Computed values

CO₂ adsorbed on Ru(0001) bearing a monolayer H overlayer in fcc hollows, coverage 0.99 per nm², intact | r2SCAN+rVV10 | shortest nonbonded distance from adsorbate O to surface Ru: 3.69 Å | largest change in C-O bond length on adsorption: 0.001 Å